1. C₂₆H₃₈CuN₄O₈ [P1]: r²SCAN+rVV10 vertical distance between the top and bottom atoms of a layer 8.52 Å, basal spacing of the crystal 6.39 Å, shortest interlayer contact distance d_min 2.11 Å
2. CuC₄NH₃I [P-1]: r²SCAN+rVV10 vertical distance between the top and bottom atoms of a layer 5.52 Å, basal spacing of the crystal 6.71 Å, shortest interlayer contact distance d_min 2.81 Å
3. LaSbS₃ [P2₁/c]: r²SCAN+rVV10 vertical distance between the top and bottom atoms of a layer 5.57 Å, basal spacing of the crystal 6.79 Å, shortest interlayer contact distance d_min 3.37 Å
4. CuGeSe3 [C2/m]: r²SCAN+rVV10 vertical distance between the top and bottom atoms of a layer 8.26 Å, basal spacing of the crystal 9.86 Å, shortest interlayer contact distance d_min 3.69 Å
5. VOF3 [P21/c]: r²SCAN+rVV10 vertical distance between the top and bottom atoms of a layer 4.07 Å, basal spacing of the crystal 5.73 Å, shortest interlayer contact distance d_min 2.72 Å
6. NbS₂ [P1], layer: kind 2 of 3: r²SCAN+rVV10 vertical distance between the top and bottom atoms of a layer 3.05 Å, single-layer strain on separation from the parent crystal 0.5 %, basal spacing of the crystal 6.09 Å, shortest interlayer contact distance d_min 3.55 Å
7. As₂O₃ [P2₁], layer: kind 2 of 2: r²SCAN+rVV10 vertical distance between the top and bottom atoms of a layer 2.11 Å, basal spacing of the crystal 4.35 Å, shortest interlayer contact distance d_min 2.77 Å
8. NbNi₂TeSe₂ [P2₁/m]: r²SCAN+rVV10 vertical distance between the top and bottom atoms of a layer 3.63 Å, basal spacing of the crystal 6.62 Å, shortest interlayer contact distance d_min 3.74 Å